Simulation summary

crystal	system	theory	SiH kinetic energy perpendicular to the surface at 7.05 fs [eV]	SiH kinetic energy perpendicular to the surface at 14.73 fs [eV]	SiH kinetic energy perpendicular to the surface at 23.81 fs [eV]	SiH kinetic energy perpendicular to the surface at 35.09 fs [eV]	SiH kinetic energy perpendicular to the surface at 50.49 fs [eV]	SiH kinetic energy perpendicular to the surface at 70.29 fs [eV]
initially bare Si(111), with adatoms and rest atoms (2×2), then modified (added H: 1.3 per nm²)	recoil ejection of SiH from the surface, COM kick to SiH along the outward normal, E_recoil = 9.114 eV, 3 Si-Si bonds to slab, group's Si at depth 1.49 Å from topmost atom, A_cell = 1.54 nm², T = 0 K, one run	r2SCAN molecular dynamics	8.09	5.67	3.42	2.17	1.30	0.71